First-principles data

When the gas-phase reaction SiCl3CH3 → SiCl2CH3 + Cl is calculated with a collision-limit estimate on PBE0-D3(BJ) with Lindemann falloff (remark: not checked against measurements), the log10 of the upper-bound rate coefficient in s⁻¹ (300 °C, 100 Pa N$_{2}$ buffer gas) is -23.9.